| Formula | Symmetry | System | Method | Surface energy [J m⁻²] |
|---|---|---|---|---|
| B2FeNi(010) | No. 38 | slab thickness = 5.7 Å | PET-OMat-S (machine-learned potential) | 2.83 |
| Al3Cu(110) | No. 123 | slab thickness = 3.9 Å | GGA-PBEsol | 1.34 |